{"formula": "amorphous phase of InGaZnO₄ (270 K/ps quench)", "case": "O atom (bonded to 2 In and 1 Ga; to 3 In and 1 Ga without the defect; 3.66 Å from the defect) at interstitial H (charge +1; as a hydroxyl; nearest metals Ga at 2.4 Å, Ga at 2.6 Å, In at 2.7 Å, In at 2.8 Å and Ga at 2.9 Å)", "xc": "HSE06 on r2SCAN geometries", "remark": "such values missed their lab check; a learned potential made the glass", "oxygen-17 quadrupolar coupling C_Q [MHz]": 3.74}